Calculated properties

DFT-PBEsol predicts that the band of the antisymmetric C-H stretch of CH3 bonded to N (the higher in wavenumber of 2 such; 3 modes per cell) at the reacting site after the step O-H* + HfCp(NMe2)3 → O-Hf(C5H5)(NMe2)2* + HNMe2 on (101)-oriented alpha-cristobalite SiO2 with 4.9 Q3 Si-OH surface sites per nm² (1.6 nm² surface cell) (remark: such values missed their lab check in r2SCAN+rVV10; the product may have lower forms) has an ω_harm (intensity-weighted mean) of 3026 cm-1. DFT-PBEsol gives the band of the torsion of CH3 bonded to Si (2 modes per cell) at the reacting site after the step C-H* + SiMe3(NMe2) → C-SiMe3* + HNMe2 on diamond(111), with one H on each top C atom (0.9 nm² cell) (remark: the product may have lower forms; less sure, as it couples to atoms that were held) an ω_harm (intensity-weighted mean) of 319 cm-1. rev-vdW-DF2 predicts that the band of the rock of SiH2 bonded to C and Ge (mixed with the rock of CH3 bonded to Si; one mode per cell) at the reacting site after the step SiH3CH3(g) → SiH2CH3* + H* (at neighbouring atoms of two dimers in one row (bare Ge and bare Ge)) on clean Si(001)-2×1 (2.4 nm² cell) (remark: the product may have lower forms) has a harmonic normal-mode frequency of 431 cm-1. DFT-r2SCAN predicts that the H–Si complex (H_i–Si_Ga) in GaAs (charge 0, C3v symmetry, local vibrational mode: the 3rd highest of 3, 2-fold degenerate) has a mode frequency (harmonic) of 397 cm-1, a harmonic vibrational frequency (64-site supercell, single k-point) of 394 cm-1 and a wavenumber ν̃ in the harmonic approximation (Si-30 replacing Si-28 on the defect's Si site) of 387 cm-1.